Relaxed structures from a DFT study of a Si dangling bond (backed by two Si and one O) near the interface of Al2O3 on Si(001)

They can include metastable forms and reference structures, such as a clean host or a free molecule. Learned potentials proposed many of the starting structures, and made any amorphous part.

A reaction's end (Al54H7NO93Si104), relaxed in r2SCAN:
259
Lattice="10.8885 0 0 0 10.8885 0 0.0498 0.3116 31.9149" pbc="T T T"
O 1.461 4.259 0.017
O 4.042 7.102 0.1
Si 8.374 2.583 0.55
Si 0.244 5.305 0.517
Si 5.112 5.93 0.53
Si 6.009 10.439 0.491
Si 7.741 8.774 0.631
Si 10.699 0.439 0.683
Si 2.57 3.203 0.682
Si 3.05 8.264 0.706
Si 6.868 1.347 1.839
Si 1.386 6.974 1.795
Si 6.811 6.985 1.831
Si 1.438 1.562 1.944
Si 9.572 4.175 1.865
Si 9.494 9.703 1.882
Si 4.107 4.353 1.978
Si 4.316 9.692 1.992
Si 5.518 2.853 3.145
Si 2.848 0.172 3.223
Si 8.213 5.603 3.151
Si 0.04 8.325 3.166
Si 8.209 0.148 3.344
Si 0.014 2.868 3.31
Si 2.71 5.676 3.301
Si 5.548 8.283 3.362
Si 6.861 4.233 4.532
Si 1.422 9.691 4.539
Si 4.159 1.554 4.591
Si 1.385 4.264 4.632
Si 9.562 6.971 4.554
Si 9.57 1.517 4.671
Si 4.109 6.978 4.659
Si 6.883 9.657 4.7
Si 5.496 5.582 5.931
Si 0.076 0.144 5.95
Si 5.493 0.176 5.981
Si 2.774 2.895 5.955
Si 8.199 2.909 5.967
Si 0.025 5.629 5.964
Si 8.25 8.3 6.004
Si 2.754 8.357 5.968
Si 1.415 1.52 7.318
Si 6.855 1.541 7.341
Si 4.137 4.253 7.306
Si 9.563 4.263 7.33
Si 6.847 6.94 7.322
Si 1.404 6.986 7.327
Si 4.115 9.704 7.334
Si 9.612 9.688 7.326
Si 2.759 0.165 8.695
Si 8.243 0.167 8.675
Si 0.038 2.881 8.676
Si 5.483 2.913 8.676
Si 2.784 5.615 8.667
Si 8.208 5.608 8.698
Si 0.063 8.348 8.694
Si 5.487 8.324 8.675
Si 4.123 1.547 10.011
Si 1.41 4.253 10.015
Si 9.569 7.005 10.025
Si 6.872 9.689 10.021
Si 9.575 1.525 10.078
Si 6.851 4.248 10.056
Si 4.139 6.961 10.059
Si 1.399 9.7 10.078
Si 5.528 0.219 11.328
Si 0.041 5.636 11.341
Si 2.751 2.875 11.375
Si 8.177 2.875 11.43
Si 5.541 5.629 11.433
Si 2.761 8.319 11.407
Si 8.222 8.342 11.418
Si 0.036 0.16 11.466
Si 4.182 9.743 12.628
Si 4.168 4.195 12.692
Si 9.543 4.316 12.687
Si 1.406 1.546 12.799
Si 6.826 1.502 12.828
Si 1.365 6.955 12.757
Si 6.919 6.988 12.834
Si 9.525 9.7 12.843
Si 10.838 2.969 14.043
Si 2.814 5.557 13.974
Si 5.553 8.495 14.029
Si 2.862 11.022 14.051
Si 5.456 2.876 14.173
Si 8.287 5.588 14.218
Si 10.87 8.289 14.167
Si 8.153 0.166 14.267
Si 4.151 7.069 15.139
Si 1.448 4.216 15.338
Si 1.436 9.699 15.35
Si 9.49 1.683 15.514
Si 6.845 4.214 15.528
Si 4.102 1.485 15.574
Si 9.591 6.954 15.701
Si 6.774 9.689 15.703
Si 0.455 0.623 16.395
Si 2.141 2.307 16.543
Si 5.617 5.93 16.51
Si 2.698 8.176 16.581
Si 0.538 5.823 16.745
Si 7.919 8.073 17.038
Si 5.602 0.414 17.098
Si 7.947 2.735 17.056
O 1.625 7.019 17.113
O 6.769 6.889 17.267
N 4.402 5.193 17.441
O 6.955 1.391 17.526
H 3.538 5.669 17.653
H 0.155 0.336 17.83
O 3.612 8.717 17.788
O 2.123 2.378 18.211
H 4.654 4.585 18.203
O 0.483 5.068 18.204
H 4.265 2.676 18.434
O 8.449 8.725 18.416
O 8.293 3.342 18.493
O 5.24 0.279 18.748
H 4.921 2.751 18.773
Al 1.595 0.852 19.27
Al 1.031 3.624 19.257
O 1.504 10.025 19.28
Al 7.022 0.856 19.429
Al 3.749 8.258 19.448
O 8.781 0.582 19.6
O 5.453 7.621 19.62
O 0.333 2.042 19.708
O 2.478 4.639 19.68
Al 1.154 6.041 19.777
O 5.406 4.714 19.911
O 7.929 5.593 19.881
O 2.261 7.46 19.988
Al 8.642 9.601 19.954
Al 6.276 6.162 20.063
O 10.7 7.211 20.111
Al 7.66 3.756 20.176
O 6.584 2.282 20.325
Al 0.868 8.78 20.358
O 6.926 10.158 20.4
Al 4.428 11.078 20.428
O 2.891 1.061 20.49
Al 9.825 1.564 20.643
O 0.205 4.686 20.555
Al 3.891 4.428 20.658
Al 9.146 6.594 20.728
O 4.272 9.383 20.72
O 10.177 9.622 20.809
Al 6.017 8.701 21.005
O 8.101 8.075 21.105
O 9.078 3.097 21.19
O 4.128 3.02 21.677
O 6.119 6.613 21.814
O 5.226 0.715 21.931
O 10.617 0.909 22.06
Al 2.776 1.911 22.051
Al 5.852 2.481 22.089
O 6.939 4.036 22.074
O 3.411 5.502 22.057
O 1.388 9.203 22.118
Al 10.46 4.391 22.162
O 9.094 5.656 22.261
O 1.499 3.139 22.357
Al 10.642 10.014 22.527
Al 4.672 6.462 22.79
O 6.221 9.115 22.767
O 7.374 1.645 22.914
Al 8.219 8.421 22.902
Al 6.679 10.908 22.902
Al 8.33 3.097 22.998
Al 2.177 4.637 23.011
O 0.724 5.594 23.064
Al 7.239 5.555 23.118
O 10.01 8.288 23.189
O 2.163 0.909 23.344
O 3.991 7.955 23.286
O 8.364 10.195 23.256
Al 2.438 8.761 23.418
Al 0.407 1.766 23.55
O 10.072 3.14 23.479
O 5.317 2.717 23.988
O 5.502 5.553 24.015
Al 10.913 6.977 23.961
O 7.671 7.13 23.978
O 7.956 4.326 24.333
Al 4.992 9.175 24.292
O 10.748 10.811 24.259
O 3.002 4.09 24.44
O 5.756 10.818 24.511
O 1.475 7.833 24.585
Al 4.764 4.185 24.727
O 3.217 9.77 24.712
Al 9.131 10.475 24.848
Al 2.169 0.437 25.101
Al 5.093 1.409 25.105
O 1.046 2.035 25.327
O 10.258 6.148 25.369
Al 8.876 5.053 25.608
O 3.463 1.566 25.719
Al 7.404 7.667 25.662
O 5.715 8.278 25.659
O 8.555 9.039 25.713
Al 2.318 3.149 25.876
O 8.567 0.607 26.194
Al 2.002 8.424 26.214
O 1.448 10.207 26.439
O 4.495 4.332 26.502
O 1.855 4.912 26.54
O 7.724 6.085 26.459
O 5.885 2.01 26.58
O 9.882 4.216 26.823
O 3.474 7.428 26.769
Al 0.289 5.733 26.924
Al 3.391 5.693 27.075
Al 7.367 1.365 27.188
O 0.804 7.51 27.194
Al 5.188 8.101 27.428
Al 8.234 9.742 27.377
Al 4.73 2.855 27.69
O 7.256 8.279 27.694
Al 0.414 10.856 27.739
O 2.728 2.891 27.752
Al 9.682 2.971 28.003
O 9.946 9.714 27.966
O 7.97 2.644 28.186
Al 7.619 6.58 28.183
O 7.059 10.88 28.223
O 10.62 1.51 28.342
O 5.657 6.534 28.27
O 4.685 9.421 28.383
O 9.444 6.876 28.533
Al 10.648 8.123 28.495
O 0.527 5.217 28.69
O 4.43 1.345 28.779
Al 1.912 4.185 28.913
O 3.319 5.272 28.859
O 1.799 10.93 28.932
Al 2.701 1.531 28.958
O 5.604 3.768 28.967
Al 5.457 10.748 29.122
O 7.965 5.217 29.303
Al 5.006 5.393 29.425
Al 7.287 3.631 29.537
Al 9.818 5.401 29.622
O 9.914 3.509 29.69
O 1.648 2.675 29.915
O 0.572 8.566 29.899
Al 10.849 2.063 30.188
Al 1.404 9.934 30.377
O 5.712 10.925 30.837
O 0.39 0.417 31.033
O 5.536 5.555 31.039
O 7.539 3.155 31.157
O 10.294 6.022 31.164
H 8.211 8.713 31.16
H 3.446 2.899 31.521
O 2.64 9.628 31.489
O 9.79 1.985 31.884

A reaction's end (Al54H7NO93Si104), relaxed in r2SCAN:
259
Lattice="10.8885 0 0 0 10.8885 0 0.0498 0.3116 31.9149" pbc="T T T"
O 4.058 7.1 0.089
Si 8.374 2.575 0.548
Si 0.25 5.296 0.507
Si 5.123 5.923 0.519
Si 6.016 10.432 0.489
Si 7.754 8.771 0.625
Si 10.704 0.429 0.682
Si 2.581 3.202 0.666
Si 3.058 8.258 0.69
Si 6.878 1.337 1.84
Si 1.4 6.967 1.784
Si 6.828 6.976 1.819
Si 1.453 1.557 1.929
Si 9.586 4.163 1.86
Si 9.507 9.695 1.883
Si 4.121 4.346 1.967
Si 4.324 9.68 1.985
Si 5.537 2.851 3.14
Si 8.233 5.598 3.143
Si 2.865 0.169 3.214
Si 0.062 8.32 3.159
Si 8.228 0.144 3.343
Si 0.035 2.861 3.304
Si 2.729 5.671 3.293
Si 5.566 8.274 3.354
Si 6.886 4.228 4.528
Si 9.588 6.964 4.545
Si 1.446 9.685 4.534
Si 4.182 1.548 4.582
Si 1.409 4.257 4.623
Si 9.596 1.509 4.669
Si 4.134 6.966 4.657
Si 6.904 9.648 4.692
Si 0.107 0.139 5.949
Si 2.803 2.891 5.945
Si 5.526 5.574 5.934
Si 5.521 0.172 5.972
Si 8.228 2.905 5.964
Si 0.054 5.625 5.955
Si 8.281 8.296 5.993
Si 2.783 8.352 5.964
Si 1.453 1.516 7.313
Si 6.885 1.533 7.335
Si 4.168 4.237 7.305
Si 9.598 4.26 7.324
Si 6.888 6.938 7.317
Si 1.436 6.977 7.321
Si 4.15 9.699 7.328
Si 9.645 9.679 7.323
Si 2.8 0.164 8.692
Si 8.277 0.163 8.669
Si 0.082 2.882 8.666
Si 5.516 2.898 8.68
Si 2.821 5.606 8.661
Si 8.252 5.61 8.696
Si 0.099 8.339 8.691
Si 5.531 8.325 8.666
Si 4.167 1.527 10.029
Si 1.454 4.245 10.018
Si 6.888 4.25 10.041
Si 4.188 6.952 10.039
Si 9.617 6.996 10.037
Si 6.913 9.687 10.024
Si 9.619 1.526 10.058
Si 1.443 9.694 10.065
Si 0.077 0.159 11.442
Si 5.578 0.201 11.36
Si 2.797 2.866 11.383
Si 8.228 2.888 11.402
Si 0.102 5.634 11.358
Si 5.582 5.627 11.425
Si 2.826 8.318 11.38
Si 8.263 8.34 11.421
Si 4.219 4.196 12.696
Si 9.586 4.309 12.685
Si 1.457 6.969 12.745
Si 4.239 9.695 12.657
Si 1.446 1.526 12.79
Si 6.901 1.525 12.813
Si 6.955 6.981 12.835
Si 9.574 9.708 12.826
Si 10.861 2.932 14.026
Si 2.873 5.552 13.993
Si 2.888 10.98 14.034
Si 0.074 8.317 14.119
Si 5.593 8.439 14.094
Si 8.218 0.194 14.25
Si 5.525 2.881 14.169
Si 8.335 5.601 14.213
Si 1.45 4.193 15.285
Si 4.225 6.987 15.273
Si 1.474 9.704 15.382
Si 4.14 1.448 15.499
Si 9.581 1.645 15.543
Si 6.915 4.223 15.562
Si 9.692 6.997 15.622
Si 6.836 9.743 15.68
Si 0.63 0.717 16.41
H 4.134 4.343 16.481
Si 2.406 2.51 16.646
Si 2.716 8.148 16.602
Si 0.561 5.808 16.699
Si 5.881 6.038 16.657
Si 8.145 8.236 16.952
Si 5.614 0.448 17.076
Si 8.031 2.713 17.062
O 1.651 6.982 17.131
O 7.038 7.049 17.219
N 3.735 3.866 17.284
O 6.978 1.407 17.523
H 0.217 0.356 17.81
H 4.507 3.507 17.847
O 3.603 8.723 17.812
H 3.292 4.556 17.897
H 5.223 5.623 17.895
O 0.439 5.045 18.151
O 2.066 2.346 18.285
O 8.661 8.852 18.341
O 8.386 3.312 18.502
O 5.167 0.415 18.721
Al 1.529 0.832 19.257
Al 0.924 3.61 19.27
O 1.473 10.002 19.296
Al 6.99 0.875 19.416
Al 3.696 8.244 19.463
O 8.746 0.606 19.647
O 5.401 7.575 19.626
O 2.374 4.65 19.679
Al 1.076 6.053 19.73
O 0.281 2.023 19.761
O 5.219 4.705 19.823
O 7.85 5.55 19.87
Al 8.647 9.622 19.923
O 2.207 7.449 20.003
Al 6.179 6.082 20.071
O 10.638 7.228 20.082
Al 7.717 3.723 20.166
O 6.572 2.322 20.292
O 6.893 10.115 20.251
Al 4.366 0.213 20.407
Al 0.821 8.774 20.367
O 2.812 1.038 20.52
O 0.063 4.727 20.496
Al 9.796 1.535 20.701
Al 3.781 4.425 20.674
Al 9.105 6.545 20.705
O 4.255 9.399 20.683
O 10.147 9.636 20.835
Al 5.999 8.71 20.935
O 8.069 8.06 21.064
O 9.078 3.085 21.237
O 4.063 3.003 21.672
O 6.093 6.553 21.814
O 5.252 0.711 21.869
Al 2.64 1.963 22.026
O 10.559 0.894 22.128
Al 5.818 2.487 22.056
O 6.904 4.024 22.064
O 3.37 5.514 22.071
O 1.349 9.2 22.138
O 1.429 3.264 22.231
Al 10.47 4.35 22.154
O 9.054 5.63 22.254
Al 10.599 9.993 22.55
O 6.192 9.117 22.708
Al 4.651 6.452 22.794
O 7.355 1.644 22.909
Al 8.172 8.404 22.862
Al 6.652 10.913 22.892
Al 8.304 3.099 23.012
Al 2.132 4.671 23.022
Al 7.208 5.542 23.1
O 0.679 5.619 23.055
O 9.963 8.284 23.198
O 3.968 7.945 23.286
O 8.321 10.176 23.252
O 2.06 1.013 23.377
Al 2.413 8.747 23.417
O 10.052 3.124 23.53
Al 0.285 1.685 23.672
O 5.284 2.706 23.972
O 5.457 5.54 24.029
Al 10.873 6.981 23.968
O 7.621 7.128 23.957
O 7.919 4.323 24.333
Al 4.966 9.178 24.262
O 10.684 10.79 24.306
O 2.942 4.047 24.427
O 5.739 10.814 24.492
O 1.448 7.834 24.597
O 3.208 9.824 24.626
Al 4.709 4.164 24.713
Al 9.058 10.442 24.856
Al 2.169 0.434 25.11
Al 5.075 1.404 25.095
O 0.993 1.991 25.424
O 10.227 6.139 25.372
Al 8.844 5.043 25.605
Al 7.355 7.649 25.641
O 5.675 8.285 25.649
O 3.446 1.566 25.723
O 8.507 9.012 25.726
Al 2.279 3.136 25.895
O 8.52 0.588 26.194
Al 1.948 8.384 26.244
O 1.451 10.173 26.434
O 4.448 4.308 26.492
O 1.825 4.906 26.53
O 7.692 6.082 26.452
O 5.859 1.996 26.577
O 9.845 4.205 26.825
O 3.436 7.417 26.77
Al 0.256 5.707 26.926
Al 3.363 5.678 27.08
Al 7.333 1.349 27.197
O 0.757 7.482 27.21
Al 5.16 8.094 27.427
Al 8.196 9.72 27.39
Al 4.696 2.836 27.684
O 7.206 8.266 27.711
Al 0.393 10.846 27.719
O 2.697 2.883 27.766
Al 9.654 2.955 28.005
O 9.921 9.701 27.954
O 7.942 2.626 28.191
Al 7.584 6.566 28.179
O 7.027 10.864 28.231
O 10.588 1.491 28.344
O 5.614 6.509 28.25
O 4.65 9.406 28.39
O 9.402 6.868 28.548
Al 10.608 8.111 28.508
O 0.497 5.196 28.69
O 4.4 1.328 28.778
Al 1.883 4.171 28.942
O 3.287 5.259 28.866
O 1.772 10.915 28.92
Al 2.673 1.517 28.963
O 5.572 3.749 28.962
Al 5.426 10.732 29.129
O 7.933 5.198 29.295
Al 4.979 5.376 29.421
Al 7.255 3.614 29.54
Al 9.786 5.385 29.624
O 9.889 3.492 29.69
O 1.62 2.654 29.928
O 0.546 8.554 29.903
Al 10.82 2.041 30.187
Al 1.389 9.919 30.369
O 5.702 10.919 30.839
O 0.38 0.398 31.031
O 5.534 5.544 31.025
O 7.529 3.147 31.16
O 10.285 6.005 31.161
H 8.228 8.716 31.153
H 3.456 2.906 31.498
O 2.64 9.613 31.468
O 9.786 1.97 31.881
O 1.525 4.573 31.912

A reaction's end (Al54H7NO93Si104), relaxed in r2SCAN:
259
Lattice="10.8885 0 0 0 10.8885 0 0.0498 0.3116 31.9149" pbc="T T T"
O 1.464 4.246 0.016
O 4.044 7.085 0.099
Si 8.372 2.572 0.549
Si 0.247 5.29 0.518
Si 5.115 5.914 0.529
Si 6.012 10.422 0.489
Si 7.744 8.755 0.626
Si 10.7 0.429 0.677
Si 2.572 3.185 0.678
Si 3.051 8.248 0.704
Si 6.875 1.325 1.838
Si 1.393 6.953 1.798
Si 6.817 6.964 1.829
Si 1.442 1.543 1.941
Si 9.579 4.154 1.866
Si 9.501 9.683 1.874
Si 4.114 4.33 1.973
Si 4.322 9.668 1.991
Si 5.525 2.828 3.142
Si 8.22 5.58 3.149
Si 2.853 0.148 3.219
Si 0.045 8.303 3.163
Si 8.217 0.123 3.342
Si 0.021 2.845 3.312
Si 2.718 5.649 3.302
Si 5.554 8.257 3.363
Si 6.874 4.203 4.528
Si 1.433 9.663 4.535
Si 4.169 1.525 4.588
Si 1.397 4.235 4.635
Si 9.572 6.944 4.552
Si 9.582 1.486 4.671
Si 4.121 6.944 4.663
Si 6.894 9.627 4.7
Si 5.513 5.543 5.932
Si 0.09 0.111 5.951
Si 5.503 0.145 5.98
Si 2.787 2.862 5.956
Si 8.21 2.877 5.966
Si 0.036 5.6 5.963
Si 2.764 8.327 5.967
Si 8.261 8.266 6.005
Si 1.433 1.482 7.32
Si 6.87 1.505 7.34
Si 4.16 4.208 7.309
Si 9.577 4.229 7.33
Si 6.864 6.899 7.324
Si 1.417 6.953 7.327
Si 4.128 9.669 7.334
Si 9.63 9.65 7.325
Si 2.773 0.125 8.704
Si 8.259 0.128 8.669
Si 0.056 2.845 8.671
Si 5.498 2.861 8.69
Si 2.81 5.579 8.654
Si 8.225 5.567 8.706
Si 0.076 8.31 8.701
Si 5.5 8.283 8.668
Si 4.147 1.485 10.035
Si 1.447 4.212 9.994
Si 9.589 6.96 10.038
Si 6.893 9.64 10.007
Si 9.596 1.483 10.07
Si 6.868 4.202 10.063
Si 4.153 6.923 10.058
Si 1.413 9.658 10.089
Si 5.55 0.129 11.345
Si 0.097 5.593 11.326
Si 2.773 2.838 11.374
Si 8.201 2.821 11.428
Si 5.553 5.591 11.431
Si 2.776 8.272 11.418
Si 8.23 8.303 11.42
Si 0.048 0.124 11.471
Si 9.61 4.257 12.645
Si 4.182 4.165 12.695
Si 4.212 9.648 12.671
Si 6.853 1.425 12.818
Si 1.432 1.509 12.795
Si 1.39 6.91 12.78
Si 6.926 6.946 12.836
Si 9.532 9.661 12.844
Si 2.833 5.508 14.015
Si 2.899 10.992 14.036
Si 5.494 2.824 14.126
Si 10.864 2.92 14.052
Si 8.373 5.562 14.133
Si 5.532 8.367 14.121
Si 10.876 8.257 14.167
Si 8.157 10.983 14.297
Si 4.164 6.918 15.313
Si 1.468 9.668 15.313
Si 7.002 4.128 15.37
Si 1.443 4.191 15.366
Si 4.121 1.484 15.548
Si 9.535 1.608 15.521
Si 9.573 6.924 15.692
Si 6.749 9.622 15.751
Si 0.514 0.585 16.401
Si 5.731 5.657 16.504
Si 2.181 2.294 16.566
Si 2.68 8.172 16.614
Si 0.518 5.829 16.75
Si 8 2.7 17.02
Si 5.588 0.423 17.091
O 1.538 7.076 17.137
Si 7.87 7.972 17.076
N 4.8 4.42 17.276
O 6.763 6.727 17.321
O 6.959 1.39 17.497
H 0.187 0.287 17.825
H 5.328 3.735 17.803
H 3.989 4.634 17.838
O 3.537 8.84 17.805
H 4.004 6.558 18.136
O 2.19 2.386 18.234
O 0.453 5.077 18.211
O 8.417 8.65 18.441
O 8.269 3.363 18.451
H 3.464 6.247 18.538
O 5.191 0.394 18.739
Al 1.043 3.645 19.249
Al 1.599 0.876 19.277
O 1.465 10.058 19.31
Al 7.004 0.9 19.41
Al 3.718 8.288 19.443
O 8.765 0.604 19.581
O 2.486 4.68 19.633
O 5.451 7.676 19.606
O 0.32 2.068 19.666
Al 1.122 6.072 19.779
O 5.365 4.767 19.877
O 7.91 5.619 19.875
Al 8.611 9.616 19.936
Al 6.254 6.197 20.039
O 2.219 7.503 20.016
Al 7.651 3.786 20.148
O 10.665 7.227 20.117
O 6.564 2.327 20.3
O 6.894 10.187 20.348
Al 4.415 0.224 20.422
Al 0.836 8.805 20.373
O 2.877 1.084 20.508
Al 9.819 1.59 20.618
Al 3.88 4.459 20.646
O 0.242 4.692 20.571
Al 9.104 6.639 20.726
O 4.253 9.418 20.711
O 10.137 9.639 20.812
Al 5.999 8.739 20.994
O 8.063 8.112 21.112
O 9.065 3.126 21.162
O 4.119 3.052 21.665
O 6.093 6.64 21.799
O 5.219 0.748 21.923
O 10.61 0.939 22.038
O 3.381 5.527 22.047
Al 2.783 1.93 22.065
Al 5.843 2.515 22.07
O 6.925 4.066 22.06
O 1.355 9.23 22.128
Al 10.438 4.43 22.156
O 9.075 5.686 22.248
O 1.499 3.148 22.373
Al 10.614 10.046 22.524
Al 4.647 6.488 22.775
O 6.202 9.152 22.758
O 7.36 1.677 22.899
Al 8.191 8.454 22.907
Al 6.658 10.944 22.911
Al 8.315 3.128 22.98
Al 2.156 4.66 23.011
O 0.702 5.617 23.068
Al 7.214 5.583 23.109
O 9.982 8.315 23.195
O 2.159 0.918 23.345
O 3.971 7.983 23.277
O 8.343 10.229 23.259
Al 2.415 8.787 23.418
Al 0.401 1.798 23.531
O 10.056 3.168 23.458
O 5.299 2.741 23.983
O 5.479 5.578 24.001
Al 10.89 7.003 23.962
O 7.644 7.155 23.973
O 10.727 10.846 24.248
O 7.94 4.352 24.32
Al 4.972 9.196 24.291
O 2.988 4.119 24.439
O 5.733 10.843 24.511
O 1.456 7.853 24.583
Al 4.748 4.211 24.723
O 3.198 9.783 24.723
Al 9.117 10.5 24.849
Al 2.149 0.459 25.101
Al 5.075 1.436 25.104
O 1.032 2.063 25.315
O 10.239 6.166 25.369
Al 8.859 5.067 25.604
O 3.446 1.587 25.719
Al 7.388 7.686 25.661
O 5.699 8.301 25.657
O 8.539 9.06 25.71
Al 2.304 3.171 25.871
O 8.555 0.628 26.197
Al 1.989 8.443 26.209
O 1.425 10.226 26.435
O 4.482 4.351 26.5
O 1.839 4.928 26.54
O 7.707 6.101 26.455
O 5.873 2.029 26.578
O 9.863 4.229 26.821
O 3.459 7.444 26.768
Al 0.273 5.747 26.922
Al 3.375 5.709 27.074
Al 7.351 1.382 27.19
O 0.79 7.525 27.19
Al 5.173 8.115 27.426
Al 8.22 9.757 27.377
Al 4.716 2.871 27.688
O 7.244 8.292 27.69
Al 0.4 10.865 27.745
O 2.718 2.906 27.751
Al 9.669 2.983 28.004
O 9.93 9.726 27.969
O 7.958 2.655 28.192
Al 7.607 6.591 28.182
O 7.044 10.893 28.221
O 10.609 1.521 28.343
O 5.646 6.549 28.272
O 4.67 9.432 28.385
O 9.431 6.887 28.536
Al 10.635 8.134 28.493
O 0.514 5.228 28.687
O 4.42 1.358 28.779
Al 1.9 4.196 28.912
O 3.307 5.285 28.859
O 1.794 10.937 28.928
Al 2.691 1.542 28.953
O 5.593 3.78 28.964
Al 5.445 10.759 29.123
O 7.955 5.227 29.304
Al 4.995 5.404 29.422
Al 7.273 3.642 29.543
Al 9.808 5.41 29.625
O 9.906 3.517 29.692
O 1.638 2.684 29.911
O 0.566 8.574 29.893
Al 10.841 2.068 30.188
Al 1.407 9.935 30.373
O 5.707 10.921 30.838
O 0.395 0.418 31.028
O 5.537 5.546 31.034
O 7.534 3.156 31.161
O 10.296 6.018 31.17
H 8.212 8.691 31.155
H 3.443 2.88 31.514
O 2.637 9.611 31.489
O 9.787 1.974 31.879
